Computed values

ωB97M-V//ωB97X-D3(BJ) run on gaseous Cr(CO)4(NMe3), name: tetracarbonyl(trimethylamine)chromium finished: change in anion energy upon geometry optimization from the neutral structure = -0.28 eV